DFT results

- 4-layer stack of InSe in AbbA BccB AbbA BccB stacking, stacking written from the bottom layer up, anion sites capitalized, field D/ε0 applied normal to the layers, positive toward the top, no relaxation in the field, top vacuum referenced to bottom vacuum after subtracting the applied potential ramp: r²SCAN+rVV10 (remark: not checked against measurements) potential step ΔV under a vertical field of -1 V/nm -2888.0 mV, potential step ΔV under a vertical field of -0.4 V/nm -1156.2 mV, potential step ΔV under a vertical field of 0 V/nm -0.9 mV, potential step ΔV under a vertical field of 0.4 V/nm 1154.3 mV, potential step ΔV under a vertical field of 1 V/nm 2886.3 mV, potential step ΔV under a vertical field of 2 V/nm 5777.1 mV